Calculated properties

4H-SiC(0001), with one H on each top Si atom, after replacing 3.1 H per nm² by F (0.98 nm² cell) was studied in r²SCAN+rVV10 (remark: on the hexagonally stacked one of this polytype's two terraces), where its mean Bader charge of added F bonded to 1 Si equals -0.88 e and its average F–Si bond length of added F bonded to 1 Si equals 1.601 angstrom.

TiO$_{2}$(110) (rutile, initially clean) following 1:2 O-to-Br exchange of 2.6 O/nm² (A = 1.15 nm² per surface cell) was studied in r²SCAN+rVV10 (remark: a rebuilt layer, which a real surface needn't reach; sensitive to the slab's thickness), where its mean Bader charge of added Br bonded to 2 Ti equals -0.53 e and its average Br–Ti bond length of added Br bonded to 2 Ti equals 2.585 angstrom.

Within r²SCAN+rVV10, the (101) face of low cristobalite (SiO$_{2}$), initially with 4.9 surface F atoms/nm², following HF uptake of 4.9 molecules/nm² (A = 1.63 nm² per surface cell) (remark: a rebuilt layer, which a real surface needn't reach) is found to have a mean Bader charge of added F bonded to 1 Si of -0.87 e and an average F–Si bond length of added F bonded to 1 Si of 1.579 angstrom.

(10$\bar{1}$0)-oriented wurtzite ZnO with H adsorbed on its bare surface to an areal density of 4.5 nm⁻² (A = 1.34 nm² per surface cell) was studied in r²SCAN+rVV10, where its mean Bader charge of added H bonded to 1 O equals 0.59 e and its average H–O bond length of added H bonded to 1 O equals 0.969 angstrom.

F-modified monoclinic HfO$_{2}$(001) carrying 7.6 bridging F per nm², after each of 0.9 O per nm² was replaced by 2 F (A = 1.05 nm² per surface cell) was studied in r²SCAN+rVV10 (remark: a rebuilt layer, which a real surface needn't reach; the starting surface has a lower form), where its mean Bader charge of added F bonded to 1 Hf equals -0.69 e and its average F–Hf bond length of added F bonded to 1 Hf equals 1.900 angstrom.

Within r²SCAN+rVV10, initially bare α-Al2O3(0001), after replacing 5.1 O per nm² by 2 F each (1.37 nm² cell) is found to have a mean Bader charge of added F bonded to 2 Al of -0.90 e and an average F–Al bond length of added F bonded to 2 Al of 1.828 angstrom.

Within r²SCAN+rVV10, H-adsorbed Si(111) (θ = 10.4 H/nm², clean starting surface: 2×2 with adatoms and rest atoms) (A = 1.53 nm² per surface cell) (remark: a rebuilt layer, which a real surface needn't reach) is found to have a mean Bader charge of added H bonded to 1 Si of -0.67 e and an average H–Si bond length of added H bonded to 1 Si of 1.492 angstrom.

Within r²SCAN+rVV10, initially bare amorphous InGaZnO4, after adsorbing 1.7 HCl per nm² (1.16 nm² cell) (remark: a rebuilt layer, which a real surface needn't reach; one patch of a glass that a learned potential made) is found to have a mean Bader charge of added H bonded to 1 O of 0.60 e and an average H–O bond length of added H bonded to 1 O of 0.972 angstrom.